Simulation summary

With r2SCAN, we obtain for MgCdSeS (space group P3m1, no. 156) an a-axis lattice thermal conductivity at 300 K (r2SCAN, phonon BTE) of 10.70 W/(m·K), a κL along b at 300 K (r2SCAN, phonon BTE) of 10.70 W/(m·K), a phonon thermal conductivity along the c axis at 300 K from r2SCAN Boltzmann transport calculations of 7.70 W/(m·K), a thermal-conductivity-weighted median phonon mean free path at 300 K from r2SCAN BTE calculations of 41.1 nm, a mean κ_lat at 300 K with no phonon–isotope scattering (r2SCAN phonon BTE) of 10.03 W/(m·K) and a 4ph scattering rate Γ_4ph normalised by the total rate for heat-carrying modes at 300 K (BTE with r2SCAN force constants) of 19.0 %.
Calculations on Na3Bi2(BO3)3 (space group P21/c) with r2SCANh yield a static εr of 17.6.
Calculations on Cd3TeSe2 (space group P3m1) with r2SCAN+rVV10 yield a formation energy per atom of -0.64 eV per atom.
With r2SCAN, we obtain for Y3Si5 (space group P-62c) an average volume per atom of 20.1 Å^3/atom.